Simulation summary

Formula	Space group	Method	Result
CuCsBrCl	Cmcm	r2SCAN+rVV10	energy above hull 20 meV/atom; cohesive energy 3.28 eV/atom; density 4.41 g/cm³
SrLiTeI	R-3m	hybrid DFT (HSE06)	computed least direct gap 4.10 eV; computed band gap with spin-orbit coupling 3.26 eV; computed least direct gap with spin-orbit coupling 3.93 eV